Computed values

crystal, symmetry, case, method, remark, result
baddeleyite (zirconium dioxide), -, "fluorine substitutional on oxygen (F_O), O site, CN = 3 (Zr), d_avg = 2.09 Å, M = 0 μB (q = +1), 1 μB (q = 0)", HISS, the host also self-traps holes; such values missed their lab check, luminescence band width at 0 K for capture of a hole by the defect with charge 0 0.58 eV
HZO (HfZrO4), Pc, "hydrogen-scandium pair (H_i–Sc_Hf), total magnetic moment 0 μB for q = 0 and 1 μB for q = -1", DD-r2SCAN, one charge is never the lowest (negative U); the host also self-traps holes; such values missed their lab check, luminescence band width at 0 K for capture of a hole by the defect with charge -1 0.64 eV
monoclinic hafnia, P2_1/c, "silicon-silicon pair (Si_Hf–Si_Hf), total magnetic moment 0 μB for q = -2 and 1 μB for q = -3, metastable configuration at q = -2", DD-r2SCAN, a lower electronic state was found; one charge is never the lowest (negative U); the pair isn't bound at some charges; one vibration describes it poorly; the host also self-traps holes; such values missed their lab check, luminescence band width at 0 K for capture of a hole by the defect with charge -3 0.41 eV
C, Fd-3m, "Be on C's site next to a vacancy of C, net spin 2 μB at charge -2 and 1 μB at charge -3", HISS, an unsure charge correction; such values missed their lab check, PL band width W(0 K) for electron capture by the -2 state 0.25 eV; luminescence band width at 0 K for capture of a hole by the defect with charge -3 0.26 eV